Calculated properties

| Formula | Symmetry | Case | Functional | Remark | Result |
|---|---|---|---|---|---|
| diffusion of the pair of substitutional W and a vacancy on Si sites along the Σ5 (310)[001] symmetric tilt grain boundary in fluorite NiSi2 | - | - | RPBE | not checked against measurements; the defect's lowest form includes an antisite, and might come apart; a lower path may exist | energy barrier to migration along [001] 1.97 eV; energy barrier to migration along [1-30] 2.33 eV; lowest activation energy for migration along the boundary minus that in the bulk -0.46 eV; migration barrier in the easiest direction minus the bulk's, plus the segregation energy -0.93 eV |
| SiF3–OSiH3 + H2O (aqueous Si–O cleavage, SiO2 cluster model) | - | 2 further explicit waters, in pure water, associative path | r2SCAN-D4/SMD//B3LYP-D4 | this method missed its lab check; no saddle was found, so a constrained structure stands in for it | relative Gibbs energy of TS1 (Si-O formation, 25 °C, separated reactants taken as zero) 19.9 kJ/mol |
| amorphous Ga-Zn oxide (Ga:Zn = 1:1) | - | O atom (of a hydroxyl; neighbours Zn at 1.91 Å (which has 4 O), Zn at 1.99 Å (4 O), Ga at 2.35 Å (5 O); H at 0.993 Å; 0.99 Å from the defect) at interstitial H (charge +1; as a hydroxyl; nearest metals Zn at 2.2 Å, Zn at 2.5 Å, Ga at 2.7 Å, Zn at 2.7 Å and Ga at 2.8 Å) | LAK ΔSCF on r2SCAN geometries | a learned potential made the glass; includes a lasting rearrangement of the glass; without the cell's charged background, about 0.2 eV higher per unit of positive charge | O 1s core-level binding energy shift relative to the O average in the defect-free film 1.13 eV |
| amorphous In-Zn-O with In:Zn = 1:2 | - | O atom (neighbours In at 2.05 Å (which has 4 O), In at 2.20 Å (6 O), In at 2.45 Å (6 O), In at 2.49 Å (6 O); 2.19 Å from the defect) at an O vacancy (charge +2; the missing O was bonded to 2 In and 2 Zn; nearest metals In at 2.2 Å, Zn at 2.2 Å, In at 2.3 Å, Zn at 2.8 Å and Zn at 3.4 Å) | r2SCAN with a full core hole | such values missed their lab check; a learned potential made the glass | O K-edge absorption onset shift relative to the same atom without the defect -1.05 eV; ΔE_centroid (O K-edge XAS, relative to the same atom without the defect) -0.33 eV |
| amorphous Ga-Zn oxide (Ga:Zn = 2:1) | - | Ga atom (bonded to 4 O; 2.34 Å from the defect) at an O vacancy (charge +2; the missing O was bonded to 2 Ga and 2 Zn; nearest metals Ga at 2.1 Å, Ga at 2.3 Å, Zn at 2.4 Å, Zn at 2.7 Å and Ga at 3.6 Å) | LAK on r2SCAN geometries | such values missed their lab check; a learned potential made the glass | ⁷¹Ga quadrupole coupling constant (C_Q) -38.7 MHz |
| gaseous V(O)Me3 | - | name: trimethyloxovanadium | binary-encounter-Bethe (BEB) theory on G0W0 levels//ωB97X-D3(BJ) | not checked against measurements | maximum of the total ionization cross section σ_ion(E) for electron collisions 15.3 Å²; electron kinetic energy at the ionisation cross-section peak (E_peak) 77 eV |
| near-interface Ge vacancy, SiO2 on relaxed (001) Si0.25Ge0.75 | - | 9.0 Å into the Si0.25Ge0.75 from interface 2, at a site bonded to 3 Ge + 1 Si | hybrid DFT (HSE06) | one site in one model; a nearby site is lower; a lower state of another sort isn't counted; this method missed its lab check | defect transition level above the valence band of Si0.25Ge0.75 for charge 0 → -1, without lattice relaxation after the transition 0.33 eV; relaxation energy after the vertical transition from charge 0 to -1 0.16 eV; defect transition level above the valence band of Si0.25Ge0.75 for charge -1 → 0, without lattice relaxation after the transition 0.04 eV; relaxation energy after the vertical transition from charge -1 to 0 0.12 eV; ΔQ (0/-1) 5.5 amu^½ Å |
| monoclinic HfO2 | - | lanthanum-niobium pair (La_Hf–Nb_Hf), charge -1, spin 1/2, about C1 symmetry, nucleus: Hf with 7 O at 2.05 to 2.23 Å, 3.38 Å from the atom with the most spin | hybrid DFT (HSE06) | hardly checked against measurements for such a metal; the isotropic part lacks core polarization | ¹⁷⁷Hf A-tensor eigenvalue of smallest magnitude 16.5 MHz; ¹⁷⁷Hf principal hyperfine coupling constant (middle by magnitude) 17.2 MHz; ¹⁷⁷Hf A-tensor eigenvalue of largest magnitude 18.0 MHz |
| amorphous In-Zn-O with In:Zn = 5:1 | - | O atom (neighbours In at 2.15 Å (which has 5 O), In at 2.19 Å (5 O), In at 2.23 Å (5 O), In at 2.62 Å (5 O); 1.94 Å from the defect) at an O vacancy (charge 0; the missing O was bonded to 4 In; nearest metals In at 2.0 Å, In at 2.1 Å, In at 2.3 Å, In at 2.4 Å and In at 3.5 Å) | LAK with a full core hole on r2SCAN geometries | such values missed their lab check; a learned potential made the glass; it may ionize in a larger cell | O K-edge absorption onset shift relative to the same atom without the defect -0.28 eV; ΔE_centroid (O K-edge XAS, relative to the same atom without the defect) -0.50 eV |
| hydroxylated α-Al2O3(0001), with 5.1 terminal OH and 5.1 bridging OH per nm² | - | C atom (bonded to H, N and C; one of 2 alike) of intact adsorbed pyridine, coverage 0.73 per nm² | HSE06 ΔSCF on r2SCAN+rVV10 geometries | not checked against measurements; a bond of the surface opens | C 1s CLBE shift referenced to the C bonded to H, N and C in the free pyridine molecule 0.85 eV |
| interstitial F in a stack of amorphous Al2O3 between Ru(0001) electrodes | - | 8.2 Å from the electrode's outer plane at interface 1, in the amorphous Al2O3, 10.5×10¹³ per cm² | LAK | one site in one model; includes a wider rearrangement of the stack; a lone defect's would differ; far spins add noise; only one void was searched; not checked against measurements | defect formation energy, E_F set by the metal electrode, μ from the total energy of the F2 molecule -4.30 eV |
| wurtzite AlN | P63mc | silicon-silicon pair (Si_Al–Si_Al), charge 0, atom: Si with 4 N at 1.71 to 1.80 Å, part of the defect | PBEsol ΔSCF on r2SCAN geometries | such values missed their lab check; the frozen core may make Si's shifts 10 to 20% too large | Si 2p core-level binding energy shift relative to substitutional Si on the Al site in charge state +1 -0.85 eV |
| HfO2 on (001) germanium | - | O atom (bonded to 2 Hf at 1.94 to 1.98 Å with an angle of 165°; 3.3 Å from the defect's centre; 2.3 Å into the amorphous HfO2 from the interface) at a Ge dangling bond (backed by two Ge and one O) with added F (charge 0; 0.2 Å into the amorphous HfO2 from the interface) in a stack | HSE06 ΔSCF | atoms' shifts narrowly missed their lab check; one small model of the interface | oxygen 1s binding energy minus its average over the interior of the amorphous HfO2 lacking the defect -0.95 eV |
| reaction SiHCl3* → SiHCl2* + Cl* on Si-terminated PtSi(011) (axes b < a < c) precovered with 17.7 Pt per nm² | - | 1.58 nm² cell | RPBE//rev-vdW-DF2 | not checked against measurements; an adsorbed state may be short-lived; it may split as it lands | energy change of the surface reaction, each species adsorbed on its own -0.65 eV |
| amorphous Ta2O5 with 4.7 OH groups/nm² | - | C atom (in C6H16HfN2; bonded to 3 H and N; one of 2 alike) of the adsorbed product of the step O-H* + O-Hf(NEtMe)3* → (O)2Hf(NEtMe)2* + HNEtMe (earlier: Hf(NEtMe)4 binds at O-H and loses NEtMe as HNEtMe), coverage 0.79 per nm² | r2SCAN ΔSCF on r2SCAN+rVV10 geometries | its lab check passed, but had no case like this; one small patch, and a learned potential made the glass; the surface is metastable, as it has a lower form; the product may have lower forms | binding energy E_b of the carbon 1s level with respect to the vacuum level of the surface without adsorbates (calibrated to one measured line) 290.35 eV |
| amorphous InGaZnO_x (In/Ga/Zn molar ratio 5/1/6) | - | O atom (bonded to 2 In and 1 Zn; to 2 In and 2 Zn without the defect; 2.73 Å from the defect) at an O vacancy with one H 2.5 Å away (charge -1; as H on metal; the missing O was bonded to 2 In and 2 Zn; the metals nearest to the vacant site are In at 1.6 Å, In at 1.9 Å, In at 2.5 Å, Zn at 2.5 Å and Zn at 2.8 Å) | LAK on r2SCAN geometries | such values missed their lab check; a learned potential made the glass; it may ionize in a larger cell; metals trap two of the electrons, and in HSE06 such forms are almost never as stable as charge +1; includes a lasting rearrangement of the glass | C_Q(¹⁷O) 2.36 MHz |